DFT results

| crystal | case | theory | remark | result |
|---|---|---|---|---|
| bare β-Si3N4 (0001) surface | surface N atom (bonded to H and 2 Si; 0.3 Å below the adsorbate-free surface's top heavy atom) beside reacted hexafluoroacetylacetone (enol) (split into C5HF6O2 (on N and Si) and H (on N)), coverage 0.67 per nm² | PBEsol ΔSCF on r2SCAN+rVV10 geometries | its lab check passed, but had no case like this; the surface is metastable, as it has a lower form; other products may be lower | N 1s core-level binding energy (CLBE, from the surface's pre-adsorption vacuum level, aligned to one measured peak) 403.33 eV; N 1s core-level shift with respect to the substrate line 0.52 eV |
| surface-fluorinated monoclinic HfO2(001) bearing 7.6 bridging fluorine atoms per square nanometer | N atom (bonded to 2 C and Hf, and to Hf of the surface; one of 2 alike) of intact adsorbed Hf(NMe2)4, coverage 0.95 per nm² | r2SCAN ΔSCF on r2SCAN+rVV10 geometries | its lab check passed, but had no case like this; one of several forms of this termination; the surface is metastable, as it has a lower form | N 1s core-level binding energy (CLBE, from the surface's pre-adsorption vacuum level, aligned to one measured peak) 403.56 eV |
| Si(100)-(2×1):H with H–Si–Si–H dimers | N atom (in a molecule with no bond to the surface; bonded to 2 C and Ta; N-C 1.44 to 1.45 Å, N-Ta 2.04 Å; one of 4 alike) of intact adsorbed Ta(NMe2)5, coverage 0.85 per nm² | PBEsol ΔSCF on r2SCAN+rVV10 geometries | its lab check passed, but had no case like this | N 1s core-level binding energy (CLBE, from the surface's pre-adsorption vacuum level, aligned to one measured peak) 402.09 eV |
| SiO2(0001) (α-quartz, 9.7 geminal silanols/nm²) | N atom (in C6H20AlN3; bonded to H, 2 C and Al; donating an H bond to O; N-C 1.48 Å, N-Al 1.99 Å) of reacted Al(NMe2)3 (turned into C6H20AlN3 (with H2 from the slab, on O)), coverage 0.70 per nm² | r2SCAN ΔSCF on r2SCAN+rVV10 geometries | its lab check passed, but had no case like this; other products may be lower | N 1s core-level binding energy (CLBE, from the surface's pre-adsorption vacuum level, aligned to one measured peak) 406.49 eV |